ωB97M-V/SMD//B3LYP-D4 run on second transition state in the aqueous cleavage of the Ti-N bond of Ti(OOH)(OH)2-NHTi(OH)3 (a cluster model of titanium nitride in peroxide) by H3PO4, 3 further explicit waters, etchant at 1 mol/L, a path on which the metal first binds the new group; at this point: Ti-N breaks and H transfer finished: Ti–N(leaving group) Wiberg bond index = 0.17, net atomic charge of the titanium centre from intrinsic atomic orbitals = 1.49 e, net atomic charge of the leaving N from IAO population analysis = -0.90 e
ωB97M-V/SMD//B3LYP-D4 run on third transition state in the aqueous cleavage of the Ti-N bond of Ti(NH2)3-NHTi(NH2)3 (a cluster model of a nitrogen-rich nitride of Ti) by H2O2 (keeping its O-O bond), 3 further explicit waters, etchant at 1 mol/L, a path on which the metal first binds the new group; at this point: Ti-O forms finished: Ti–N(leaving group) Wiberg bond index = 0.49, net atomic charge of the titanium centre from intrinsic atomic orbitals = 1.32 e, net atomic charge of the leaving N from IAO population analysis = -0.93 e, Ti-O Wiberg bond order (forming bond) = 0.15